| compound | system | method | remark | +2/+1 trap level above the valence band edge of 4H-SiC [eV] | +1/0 trap level above the valence band edge of 4H-SiC [eV] | 0/-1 trap level above the valence band edge of 4H-SiC [eV] | -1/-2 trap level above the valence band edge of 4H-SiC [eV] |
|---|---|---|---|---|---|---|---|
| a C vacancy near the interface of SiO2 on the polar faces of 4H-SiC | 6.4 Å into the 4H-SiC from interface 1, the Si face, (0001), of 4H-SiC against SiO2, at a site bonded to 4 Si | r2SCAN | one site in one model; the same calculation in HSE06 missed its lab check | 1.12 | 1.34 | 2.22 | 2.35 |